First-principles data

We ran r2SCAN on Nb2Rh2In (P4/mbm, no. 127) and found that its unscreened free-electron (Drude) plasma energy is 3.77 eV, its minimum unscreened plasma energy over polarizations is 3.65 eV, its lowest bulk plasmon energy is 13.03 eV, its solar absorptance at zero transmittance is 41 %, its luminous transmittance of a 10 nm thick film is 15 % and its width of the photon-energy range with hyperbolic dispersion is 0.00 eV.